Calculated properties

isolated slab with 6 metal-atom layers built from bulk P42/nmc HfO$_2$ in the (101) orientation, indexed using lattice parameters 3.6, 3.6 and 5.2 Å, nothing adsorbed, 2 Dy-for-Hf substitution(s) with 1 O vacancy per 45 Å² cell, dopants at the film center | PBEsol on r2SCAN+rVV10 geometries (remark: not checked against measurements; the doped film is only metastable) | solution energy (taking up bixbyite Dy2O3 and giving off monoclinic HfO2) -0.232 eV per Dy | doping-induced change in vacuum-level offset (absolute value) 0.37 eV